Relaxed structures from a DFT study of Sb on P's site in GaAl3P4 (P-43m)

They can include metastable forms and reference structures, such as a clean host or a free molecule. Learned potentials proposed many of the starting structures, and made any amorphous part.

A periodic cell (Al18Ga6P23Sb), relaxed in r2SCAN:
48
Lattice="-5.4726 -5.4726 5.4726 -5.4726 5.4726 5.4726 -5.4726 0 -10.9453" pbc="T T T"
P -6.878 1.366 -6.822
Al -8.09 -2.607 -5.603
Ga -5.447 0.031 -5.482
Al -8.225 2.733 -5.461
Sb -9.57 -4.099 -4.105
P -6.802 -1.327 -4.108
P -9.573 1.362 -4.108
Al -2.745 -0.016 -2.764
Al -10.928 2.733 -2.761
Al -5.474 -2.733 -2.735
Al -8.207 0.004 -2.74
Al -5.445 2.712 -2.737
Al -11.064 -2.608 -2.623
P -4.103 -1.373 -1.377
P -12.273 1.366 -1.398
P -6.838 1.366 -1.373
P -9.573 -1.325 -1.332
P -9.581 4.058 -1.33
Al -8.201 -2.728 -0.002
Ga -10.935 0.031 0.036
Ga -5.474 -0.011 -0.018
Al -8.207 2.706 0.021
P -4.109 1.37 1.327
P -9.553 -4.101 1.355
P -12.272 -1.41 1.364
P -6.842 -1.36 1.364
P -9.569 1.37 1.406
P -6.838 4.086 1.366
Al -5.482 -2.728 2.731
Al -8.205 -0.01 2.748
Al -2.741 0.029 2.692
Al -5.471 2.706 2.711
Al -13.562 -0.127 2.858
P -6.877 -4.104 4.061
P -9.576 -1.372 4.105
P -4.109 -1.321 4.053
P -12.277 1.368 4.141
P -6.842 1.366 4.1
P -4.102 4.063 4.061
Ga -5.573 5.368 5.362
Al -8.207 -2.735 5.462
Ga -10.928 -0.01 5.498
Ga -5.471 0.007 5.469
Al -8.231 2.714 5.466
P -6.882 -1.325 6.832
P -6.877 4.067 6.834
P -9.591 1.376 6.854
Al -8.229 0.026 8.214

A periodic cell (Al18Ga6P23Sb, charge +2, atomic moments summing to 1 μB), relaxed in r2SCAN with forces of up to 0.18 eV/Å left:
48
Lattice="-5.4726 -5.4726 5.4726 -5.4726 5.4726 5.4726 -5.4726 0 -10.9453" pbc="T T T"
P -6.909 1.347 -6.786
Al -8.006 -2.612 -5.658
Ga -10.95 0.004 -5.463
Ga -5.448 0.036 -5.466
Al -8.244 2.729 -5.438
Sb -9.582 -4.078 -4.092
P -6.806 -1.35 -4.096
P -9.576 1.35 -4.107
Al -2.749 -0.021 -2.759
Al -10.906 2.728 -2.776
Al -8.212 -0.003 -2.746
Al -5.45 2.712 -2.728
Al -11.135 -2.614 -2.579
P -9.565 -1.353 -1.351
P -4.1 -1.36 -1.367
P -12.244 1.34 -1.426
P -6.846 1.364 -1.384
P -9.596 4.096 -1.352
P -6.797 -4.07 -1.334
Al -8.208 -2.73 0.011
Ga -10.911 0.026 0.024
Ga -5.482 -0.003 -0.012
Al -8.189 2.716 0.008
P -12.264 -1.403 1.338
P -4.115 1.366 1.346
P -9.558 -4.097 1.368
P -6.846 -1.354 1.363
P -1.401 -1.386 1.394
P -9.559 1.377 1.384
P -6.836 4.104 1.364
Al -5.486 -2.726 2.711
Al -8.199 0.001 2.742
Al -2.763 0.025 2.719
Al -10.911 2.744 2.736
Al -5.488 2.711 2.712
Al -13.467 -0.167 2.9
P -6.881 -4.073 4.069
P -9.577 -1.364 4.093
P -4.129 -1.36 4.09
P -6.834 1.369 4.112
Ga -5.65 5.315 5.291
Al -8.24 -2.73 5.471
Ga -10.916 -0.021 5.491
Al -8.223 2.723 5.457
P -6.887 -1.339 6.826
P -9.591 1.391 6.839
Al -8.232 0.033 8.188
P -9.558 -1.387 9.544

A periodic cell (Al18Ga6P23Sb, charge +1, atomic moments summing to 0.5 μB), relaxed in r2SCAN with forces of up to 0.17 eV/Å left:
48
Lattice="-5.4726 -5.4726 5.4726 -5.4726 5.4726 5.4726 -5.4726 0 -10.9453" pbc="T T T"
P -6.867 1.364 -6.818
Al -8.062 -2.588 -5.607
Ga -5.434 0.039 -5.471
Al -8.221 2.714 -5.459
Sb -9.572 -4.068 -4.108
P -6.792 -1.313 -4.103
P -9.574 1.361 -4.108
Al -10.927 2.716 -2.758
Al -5.464 -2.725 -2.743
Al -8.206 0.008 -2.741
Al -2.732 -0.018 -2.744
Al -5.442 2.704 -2.733
Al -11.091 -2.59 -2.617
P -6.834 -4.093 -1.368
P -4.102 -1.369 -1.373
P -12.282 1.365 -1.4
P -6.838 1.368 -1.371
P -9.57 -1.325 -1.337
P -9.593 4.059 -1.333
Al -8.204 -2.723 0
Ga -10.935 0.035 0.026
Ga -5.47 -0.006 -0.01
Al -8.206 2.703 0.02
P -12.261 -1.419 1.344
P -4.102 1.371 1.333
P -9.533 -4.096 1.369
P -6.84 -1.356 1.364
P -9.573 1.37 1.401
P -6.842 4.091 1.366
Al -5.478 -2.723 2.729
Al -8.206 -0.006 2.741
Al -2.74 0.034 2.704
Al -5.476 2.706 2.708
Al -13.548 -0.187 2.851
P -6.847 -4.091 4.099
P -9.577 -1.367 4.098
P -4.111 -1.32 4.059
P -6.841 1.37 4.1
P -4.085 4.061 4.064
Ga -5.595 5.294 5.36
Al -8.219 -2.723 5.471
Ga -10.943 -0.022 5.48
Ga -5.471 0.01 5.469
Al -8.237 2.705 5.462
P -6.891 -1.31 6.828
P -9.616 1.377 6.838
P -6.888 4.054 6.854
Al -8.241 0.039 8.203

A periodic cell (Al36Ga12P47Sb), relaxed in r2SCAN:
96
Lattice="5.4726 10.9453 5.4726 5.4726 5.4726 -10.9453 -5.4726 10.9453 -5.4726" pbc="T T T"
P 1.365 15.011 -12.274
Ga 0.004 10.952 -10.947
Al 2.746 13.663 -10.925
Ga 0.001 16.426 -10.943
Al 2.732 19.155 -10.939
P 4.061 9.616 -9.579
P 1.373 12.317 -9.579
P -1.366 15.053 -9.58
P 4.109 15.053 -9.575
P 1.371 17.79 -9.572
P 4.101 20.525 -9.576
Al -0.002 8.213 -8.207
Al 2.713 10.965 -8.2
Al 0.023 13.69 -8.235
Al 5.471 13.682 -8.207
Al 2.742 16.419 -8.21
Al 5.475 19.159 -8.21
Al 2.735 21.89 -8.205
Al 5.473 24.623 -8.212
Al 5.349 8.331 -8.086
P -1.333 12.318 -6.89
P 4.056 6.846 -6.804
P 1.366 9.579 -6.839
P 6.836 9.62 -6.798
P 4.099 12.322 -6.839
P 6.837 15.049 -6.84
P 1.376 15.051 -6.848
P 4.106 17.793 -6.847
P 1.369 20.524 -6.84
P 6.841 20.524 -6.841
P 4.101 23.263 -6.844
Al -2.615 13.804 -5.595
Al 2.738 2.74 -5.473
Ga -0.002 5.479 -5.468
Ga 0.001 10.953 -5.472
Al 2.737 13.687 -5.47
Al 8.183 13.659 -5.47
Ga 0.033 16.445 -5.482
Ga 5.472 16.422 -5.471
Al 2.75 19.165 -5.476
Al 8.202 19.151 -5.471
Al 2.709 8.217 -5.448
Ga 5.461 10.971 -5.438
P 1.366 6.844 -4.098
P -1.33 9.539 -4.108
P 4.096 9.579 -4.095
Sb -4.098 12.322 -4.097
P 1.371 12.318 -4.103
P 6.83 12.321 -4.078
P 9.537 15.014 -4.105
P -1.325 15.092 -4.109
P 4.105 15.051 -4.103
P 1.395 17.794 -4.115
P 6.841 17.791 -4.099
P 4.111 20.529 -4.107
Al 2.745 5.492 -2.759
Al 0.001 19.131 -2.762
Al -2.736 5.47 -2.736
Al 0.02 8.191 -2.726
Al 5.474 8.214 -2.735
Al 2.734 10.947 -2.73
Al 0.006 13.683 -2.739
Al 5.469 13.692 -2.723
Al 2.74 16.418 -2.738
Al 8.202 16.417 -2.738
Al 2.733 21.89 -2.744
Al -2.618 10.821 -2.617
P 1.366 4.144 -1.411
P -1.371 6.843 -1.371
P 4.106 6.849 -1.373
P 1.37 9.58 -1.363
P 4.097 12.321 -1.368
P 1.371 15.053 -1.37
P 6.838 15.056 -1.361
P -1.375 17.788 -1.374
P 4.101 17.791 -1.371
P 1.367 20.486 -1.408
P -1.339 12.321 -1.339
Ga 0.001 5.476 0.002
Al 2.738 8.21 0
Ga 0.02 10.954 0.02
Ga 5.472 10.95 -0.001
Al 2.736 13.686 0.004
Ga -0.002 16.419 -0.002
Al 2.732 19.151 0.001
P 1.369 6.844 1.37
P 4.106 9.577 1.365
P 1.374 12.322 1.375
P 6.844 12.319 1.367
P 4.105 15.052 1.369
P 1.369 17.787 1.37
Al 2.732 5.472 2.733
Al 2.72 10.939 2.721
Al 5.474 13.678 2.731
P 4.066 12.317 4.067
Ga 5.367 10.841 5.367

A periodic cell (Al18Ga6P23Sb, charge +1, net moment 1 μB), relaxed in HSE06 with forces of up to 0.14 eV/Å left:
48
Lattice="-5.4726 -5.4726 5.4726 -5.4726 5.4726 5.4726 -5.4726 0 -10.9453" pbc="T T T"
P -6.868 1.362 -6.816
Al -8.052 -2.579 -5.61
Ga -5.432 0.037 -5.467
Al -8.22 2.712 -5.457
Sb -9.567 -4.037 -4.102
P -6.793 -1.314 -4.098
P -9.573 1.36 -4.107
Al -10.925 2.713 -2.756
Al -5.461 -2.724 -2.744
Al -8.203 0.014 -2.74
Al -2.729 -0.021 -2.738
Al -5.442 2.704 -2.731
Al -11.104 -2.583 -2.612
P -6.847 -4.089 -1.378
P -4.103 -1.371 -1.37
P -12.283 1.365 -1.401
P -6.837 1.369 -1.369
P -9.568 -1.329 -1.347
P -9.591 4.057 -1.335
Al -8.209 -2.72 0.001
Ga -10.932 0.031 0.021
Ga -5.471 -0.006 -0.008
Al -8.202 2.707 0.021
P -12.258 -1.425 1.342
P -4.103 1.375 1.338
P -9.529 -4.098 1.374
P -6.843 -1.36 1.366
P -9.573 1.371 1.395
P -6.841 4.094 1.367
Al -5.471 -2.717 2.724
Al -8.207 -0.004 2.738
Al -2.745 0.035 2.707
Al -5.48 2.708 2.711
Al -13.542 -0.205 2.849
P -6.838 -4.084 4.104
P -9.573 -1.37 4.094
P -4.107 -1.324 4.064
P -6.846 1.37 4.097
P -4.079 4.06 4.064
Ga -5.613 5.265 5.35
Al -8.221 -2.721 5.474
Ga -10.945 -0.022 5.471
Ga -5.472 0.014 5.466
Al -8.238 2.705 5.459
P -6.892 -1.31 6.827
P -9.616 1.374 6.835
P -6.895 4.047 6.864
Al -8.239 0.04 8.199

A periodic cell (Al18Ga6P23Sb), relaxed in HSE06 with forces of up to 0.11 eV/Å left:
48
Lattice="-5.4726 -5.4726 5.4726 -5.4726 5.4726 5.4726 -5.4726 0 -10.9453" pbc="T T T"
P -6.878 1.366 -6.822
Al -8.09 -2.607 -5.603
Ga -5.447 0.031 -5.482
Al -8.225 2.733 -5.461
Sb -9.57 -4.099 -4.105
P -6.802 -1.327 -4.108
P -9.573 1.362 -4.108
Al -2.745 -0.016 -2.764
Al -10.928 2.733 -2.761
Al -5.474 -2.733 -2.735
Al -8.207 0.004 -2.74
Al -5.445 2.712 -2.737
Al -11.064 -2.608 -2.623
P -4.103 -1.373 -1.377
P -12.273 1.366 -1.398
P -6.838 1.366 -1.373
P -9.573 -1.325 -1.332
P -9.581 4.058 -1.33
Al -8.201 -2.728 -0.002
Ga -10.935 0.031 0.036
Ga -5.474 -0.011 -0.018
Al -8.207 2.706 0.021
P -4.109 1.37 1.327
P -9.553 -4.101 1.355
P -12.272 -1.41 1.364
P -6.842 -1.36 1.364
P -9.569 1.37 1.406
P -6.838 4.086 1.366
Al -5.482 -2.728 2.731
Al -8.205 -0.01 2.748
Al -2.741 0.029 2.692
Al -5.471 2.706 2.711
Al -13.562 -0.127 2.858
P -6.877 -4.104 4.061
P -9.576 -1.372 4.105
P -4.109 -1.321 4.053
P -12.277 1.368 4.141
P -6.842 1.366 4.1
P -4.102 4.063 4.061
Ga -5.573 5.368 5.362
Al -8.207 -2.735 5.462
Ga -10.928 -0.01 5.498
Ga -5.471 0.007 5.469
Al -8.231 2.714 5.466
P -6.882 -1.325 6.832
P -6.877 4.067 6.834
P -9.591 1.376 6.854
Al -8.229 0.026 8.214

A periodic cell (Al18Ga6P23Sb, charge +2, net moment 2 μB), relaxed in HSE06:
48
Lattice="-5.4726 -5.4726 5.4726 -5.4726 5.4726 5.4726 -5.4726 0 -10.9453" pbc="T T T"
P -6.908 1.347 -6.788
Al -7.984 -2.596 -5.67
Ga -5.453 0.033 -5.465
Al -8.239 2.726 -5.438
Sb -9.592 -4.052 -4.073
P -6.811 -1.352 -4.082
P -9.574 1.352 -4.106
Al -2.749 -0.021 -2.76
Al -10.907 2.726 -2.774
Al -8.211 0.009 -2.738
Al -5.445 2.706 -2.726
Al -11.157 -2.592 -2.566
P -9.56 -1.358 -1.354
P -4.095 -1.36 -1.369
P -12.247 1.341 -1.426
P -6.842 1.368 -1.378
P -9.596 4.101 -1.362
P -6.806 -4.067 -1.341
Al -8.206 -2.727 0.016
Ga -10.906 0.023 0.019
Ga -5.479 -0.004 -0.011
Al -8.188 2.721 0.006
P -12.254 -1.413 1.335
P -9.556 -4.1 1.364
P -6.847 -1.352 1.367
P -1.404 -1.391 1.4
P -9.56 1.381 1.379
P -4.113 1.364 1.353
P -6.837 4.105 1.364
Al -5.485 -2.725 2.705
Al -8.205 0.004 2.74
Al -2.765 0.022 2.725
Al -10.906 2.744 2.738
Al -5.491 2.71 2.712
Al -13.439 -0.192 2.907
P -6.878 -4.068 4.071
P -9.576 -1.365 4.092
P -4.132 -1.369 4.095
P -6.84 1.371 4.106
Ga -5.676 5.281 5.263
Al -8.245 -2.729 5.473
Ga -10.917 -0.02 5.488
Ga -5.482 0.011 5.479
Al -8.225 2.721 5.453
P -6.893 -1.336 6.821
P -9.59 1.389 6.84
Al -8.23 0.034 8.185
P -9.55 -1.392 9.543

A periodic cell (Al18Ga6P23Sb, charge +1, net moment 1 μB), relaxed in DD-RSH-CAM with forces of up to 0.14 eV/Å left:
48
Lattice="-5.4726 -5.4726 5.4726 -5.4726 5.4726 5.4726 -5.4726 0 -10.9453" pbc="T T T"
P -6.872 1.365 -6.817
Al -8.052 -2.576 -5.616
Ga -5.431 0.038 -5.467
Al -8.22 2.712 -5.455
Sb -9.56 -4.037 -4.096
P -6.796 -1.317 -4.097
P -9.57 1.362 -4.104
Al -10.924 2.714 -2.757
Al -5.462 -2.724 -2.745
Al -8.203 0.014 -2.74
Al -2.728 -0.021 -2.738
Al -5.441 2.702 -2.731
Al -11.109 -2.581 -2.611
P -6.85 -4.087 -1.382
P -4.1 -1.374 -1.373
P -9.565 -1.333 -1.35
P -12.284 1.368 -1.405
P -6.839 1.371 -1.371
P -9.588 4.05 -1.333
Al -8.208 -2.721 0.001
Ga -10.933 0.031 0.022
Ga -5.471 -0.006 -0.008
Al -8.202 2.704 0.023
P -12.259 -1.43 1.346
P -4.101 1.379 1.34
P -9.525 -4.095 1.377
P -6.846 -1.363 1.368
P -9.57 1.372 1.4
P -6.843 4.091 1.37
Al -5.471 -2.716 2.724
Al -8.207 -0.005 2.739
Al -2.744 0.038 2.706
Al -5.48 2.709 2.712
Al -13.543 -0.21 2.851
P -6.842 -4.078 4.099
P -9.571 -1.373 4.091
P -4.105 -1.323 4.058
P -6.848 1.372 4.095
P -4.074 4.059 4.062
Ga -5.616 5.265 5.347
Al -8.222 -2.72 5.474
Ga -10.946 -0.022 5.471
Ga -5.472 0.013 5.466
Al -8.237 2.706 5.46
P -6.897 -1.31 6.829
P -9.615 1.378 6.837
P -6.897 4.046 6.869
Al -8.239 0.042 8.198

A periodic cell (Al18Ga6P23Sb), relaxed in DD-RSH-CAM:
48
Lattice="-5.4726 -5.4726 5.4726 -5.4726 5.4726 5.4726 -5.4726 0 -10.9453" pbc="T T T"
P -6.883 1.371 -6.826
Al -8.09 -2.606 -5.602
Ga -5.447 0.03 -5.483
Al -8.225 2.734 -5.461
Sb -9.564 -4.094 -4.1
P -6.808 -1.332 -4.102
P -9.568 1.367 -4.102
Al -2.745 -0.015 -2.764
Al -10.928 2.733 -2.761
Al -5.475 -2.733 -2.735
Al -8.207 0.005 -2.74
Al -5.446 2.712 -2.737
Al -11.064 -2.608 -2.622
P -4.097 -1.379 -1.383
P -12.279 1.371 -1.403
P -6.844 1.372 -1.378
P -9.567 -1.331 -1.338
P -9.575 4.052 -1.336
Al -8.201 -2.728 -0.002
Ga -10.935 0.03 0.035
Ga -5.474 -0.011 -0.019
Al -8.207 2.706 0.021
P -4.104 1.375 1.332
P -9.548 -4.095 1.36
P -12.278 -1.415 1.37
P -6.847 -1.365 1.37
P -9.564 1.375 1.411
P -6.843 4.08 1.372
Al -5.483 -2.728 2.731
Al -8.205 -0.009 2.748
Al -2.741 0.03 2.692
Al -5.471 2.706 2.711
Al -13.562 -0.126 2.858
P -4.103 -1.327 4.047
P -6.883 -4.099 4.056
P -9.569 -1.378 4.099
P -12.282 1.374 4.136
P -6.848 1.372 4.096
P -4.096 4.057 4.055
Ga -5.573 5.367 5.361
Al -8.207 -2.734 5.462
Ga -10.928 -0.011 5.498
Ga -5.471 0.006 5.469
Al -8.231 2.714 5.466
P -6.887 -1.33 6.838
P -6.883 4.062 6.841
P -9.585 1.382 6.859
Al -8.23 0.027 8.214

A periodic cell (Al18Ga6P23Sb, charge +2, net moment 2 μB), relaxed in DD-RSH-CAM:
48
Lattice="-5.4726 -5.4726 5.4726 -5.4726 5.4726 5.4726 -5.4726 0 -10.9453" pbc="T T T"
P -6.913 1.349 -6.788
Al -7.983 -2.595 -5.675
Ga -5.453 0.032 -5.464
Al -8.24 2.726 -5.436
Sb -9.584 -4.049 -4.068
P -6.815 -1.356 -4.08
P -9.572 1.354 -4.104
Al -2.748 -0.021 -2.759
Al -10.905 2.726 -2.775
Al -8.211 0.008 -2.739
Al -5.444 2.704 -2.726
Al -11.161 -2.592 -2.565
P -9.558 -1.361 -1.358
P -4.093 -1.363 -1.371
P -12.247 1.343 -1.432
P -6.845 1.37 -1.381
P -9.593 4.095 -1.361
P -6.81 -4.063 -1.346
Al -8.207 -2.727 0.017
Ga -10.907 0.023 0.019
Ga -5.479 -0.003 -0.011
Al -8.187 2.718 0.008
P -12.255 -1.418 1.337
P -9.553 -4.099 1.368
P -6.85 -1.354 1.369
P -1.407 -1.394 1.404
P -9.557 1.382 1.383
P -4.111 1.369 1.355
P -6.84 4.102 1.366
Al -5.485 -2.724 2.706
Al -8.204 0.003 2.741
Al -2.764 0.024 2.723
Al -10.906 2.744 2.738
Al -5.491 2.712 2.713
Al -13.44 -0.195 2.908
P -6.881 -4.064 4.067
P -9.574 -1.368 4.089
P -4.128 -1.369 4.089
P -6.843 1.373 4.103
Ga -5.676 5.282 5.264
Al -8.245 -2.728 5.473
Ga -10.918 -0.02 5.488
Ga -5.481 0.01 5.479
Al -8.224 2.722 5.453
P -6.897 -1.337 6.824
P -9.588 1.394 6.842
Al -8.231 0.036 8.185
P -9.546 -1.394 9.54
